AlGa₂PAs₂ (P3m1, #156); PW91; electron effective mass m*: 0.07 mₑ
Ni2Al3Ge (Fd-3m); PBE; largest local magnetic moment (spin contribution): 0.000 μB
Pb4SnTe5 (C2/m), -0.5% biaxial strain in the (100) plane; PBEsol; unit cell dimension a: 15.11 Å; cell length b: 4.510 Å; c-axis length: 11.05 Å; mass density: 8.031 g cm⁻³; average nearest-neighbour interatomic distance: 3.180 Å; shortest bond length from Sn to its first coordination sphere: 3.150 Å
YScGaN3 (Imm2); r2SCAN; calculated minimum vertical band gap: 2.077 eV
MoTiTe4 (P-3m1); optB88-vdW; density of electronic states g(E) within roughly 0.2 eV on either side of the Fermi level: 0.507 states/eV per atom
Rh₂NiCuF₁₂ (P1̄, #2); PET-OMat-S (machine-learned potential); lowest Γ-point phonon frequency excluding acoustic modes (imaginary reported as negative): 90.80 cm-1
TaNbC2 (P-6); PET-OMat-S (machine-learned potential); formation energy from the elements: -0.18 eV per atom
LuCaKH₆ (P6̄m2, #187); SevenNet-0 (machine-learned potential) (remark: without LO-TO splitting); maximum zone-center phonon frequency (no LO-TO splitting): 1608 cm-1
ordered Mg₀.₅Zn₀.₅O (R3m, #160); r2SCAN; atomic volume: 11.8 Å³ per atom
PtCo₂Fe₃ (P4/mmm, #123); RPBE; density of electronic states g(E) within roughly 0.2 eV on either side of the Fermi level: 0.673 states/eV per atom; spin polarization near E_F: -55.26 %; largest local magnetic moment (spin contribution): 2.919 μB
InCuNi (P3m1, #156); SevenNet-0 (machine-learned potential); lowest Γ-point phonon frequency excluding acoustic modes (imaginary reported as negative): 54.58 cm-1
ordered W₀.₂₅Mo₀.₇₅S₂ (P6̄m2, #187); GFN1-xTB (tight binding); calculated minimum vertical band gap: 1.022 eV
Hf₂SrBaO₆ (P4/mmm, #123), using the BaSrTi₂O₆ cell parameters; HSE06; calculated minimum vertical band gap: 5.532 eV
Ga₅AlN₆ (Cm, #8); LDA; direction-averaged hole mass m_h (harmonic mean): 0.447 mₑ
MoSeTe (R3m, #160); GW (G0W0@PBE); calculated minimum vertical band gap: 1.621 eV
Pb2SSe (R-3m); revPBE (remark: without LO-TO splitting); maximum zone-center phonon frequency (no LO-TO splitting): 179 cm-1